Calculated properties

| compound | space group | system | functional | remark | result |
|---|---|---|---|---|---|
| InAl2AsSb2 | Imm2 | - | GGA-PBEsol | - | theoretical E_g^dir 0.716 eV |
| V2ZrCaO8(100) slab | I-4m2 | 3.5 Å film | HISS+SOC | - | theoretical bandgap energy 5.14 eV |
| Sr2Au3Ga | Pmm2 | Al substituting for Ga, 1 in 4 | r²SCAN | - | cell parameter a 4.055 Å; cell parameter along the b axis 4.630 Å; lattice parameter c 8.075 Å; average bond length at the dopant site (3 nearest neighbors) 2.527 Å; ΔV/V (per-atom volumes) 0.262 % |
| ordered In0.25Ga0.75Te0.25Se0.75 | P1 | P substitutional on Se (P_Se) (site 6 of 6), 1 in 12 | BEEF-vdW | doubtful: the moment doesn't fit the electron count, so bands are partly filled on this k-mesh | M_tot per cell 0.555 μ_B; largest local spin magnetic moment μ_spin 0.048 μ_B |